Simulation summary

potassium sodium gold selenide KNa2AuSe2 [Pnnm]
functional: N12
electron effective mass: 0.64 m_0

Mo3Cu [Pm-3n]
functional: r2SCAN meta-GGA
E_form: 0.15 eV per atom

cesium gold chloride Cs2AuCl [P4/mmm]
functional: r2SCAN meta-GGA
lowest optical-branch frequency at the BZ center (negative for an imaginary mode): 42.93 cm-1

Pt3Au6ZnHg2 [Cmm2], +2% biaxial strain in the (100) plane, other dimensions held
functional: r2SCAN meta-GGA
lowest optical-branch frequency at the BZ center (negative for an imaginary mode): 28.12 cm-1